DFT results

LiHfRhSn (F-43m) / M06-SX / calculated bandgap 1.95 eV
As$_2$SeSBr$_2$ (Pm) / DFT-PBEsol / calculated bandgap 1.06 eV
AgInGeSe$_4$ (I$\bar{4}$) / DFT (LDA) / calculated bandgap 0.80 eV; vs observed: AgInGeSe4 (tetragonal): band gap = 1.58 eV
GaAl$_4$N$_2$As$_3$ (I$\bar{4}$m2) / DFT-PBEsol / calculated bandgap 0.00 eV
SnSeO (P3$_1$), -0.5% (0001) biaxial strain / DFT-HSE06 / calculated bandgap 2.08 eV
Lu$_2$TeS (R$\bar{3}$m) / HSEsol+SOC / calculated bandgap 0.00 eV
YbScRh2Te2 (P-4m2), +1% biaxial strain in the (001) plane / MS2 (remark: 4f levels left out) / calculated bandgap 0.00 eV
Sc$_2$CuAlO$_5$ (P3m1), constrained to the Sc$_2$CuGaO$_5$ lattice / GW (G0W0@r²SCAN) / calculated bandgap 1.19 eV
Mn$_3$FeZn$_2$Al$_2$ (Fmmm) / DFT-HSE06 / calculated bandgap 0.00 eV
Cs$_2$NaVClF$_5$ (I4mm), collinear AFM, moments changing sign from one (110) plane to the next / DFT-PBEsol / calculated bandgap 0.23 eV
TiCr$_5$Ga$_2$ (P$\bar{4}$m2), uniaxially strained by +3% along [100], zero transverse strain / DFT (LDA) / calculated bandgap 0.00 eV
NaBaTiBiO₆ (F-43m), biaxial ε_∥ = +1%, (001) plane / TASK / calculated bandgap 1.53 eV
LaMn$_2$GeSi (I4mm), +0.5% (001) biaxial strain / AM05 / calculated bandgap 0.00 eV
Hf$_3$Ti$_3$Ge$_2$Si (P$\bar{6}$2m) / r²SCAN+rVV10 / calculated bandgap 0.00 eV
Ru$_6$Pd$_5$Ni (Immm) / DFT-PBEsol / calculated bandgap 0.00 eV
BaCu$_2$O$_3$ (Cmmm), ε$_{biax}$ = +1% in the (001) plane, all other strains zero / DFT-HSE06 / calculated bandgap 0.00 eV
Ga$_2$Al$_2$PAs$_3$ (P3m1), uniaxially strained by +2% along [0001] / LC-ωPBE / calculated bandgap 6.08 eV
NbWCN (Pm), -0.5% (001) biaxial strain / rev-vdW-DF2 / calculated bandgap 0.00 eV
Y6ScInN8 (P2/m), +1.6% uniaxial strain along [100], other dimensions held / TM / calculated bandgap 0.53 eV
Sn2GeSi (R3m) / DFT-HSE06 / calculated bandgap 0.00 eV
FeSn$_4$ (P4/mcc) / N12 / calculated bandgap 0.00 eV
C3H3N3S3 (P-1) / HSE06+D3(BJ) / calculated bandgap 3.02 eV
Sr3WO6 (C2/m), +2% biaxial strain in the (010) plane / WC / calculated bandgap 2.92 eV
Cr$_4$Al$_{11}$ (P$\bar{1}$), uniaxially strained by +3.6% along [100] / PBEsol+DMFT / calculated bandgap 0.00 eV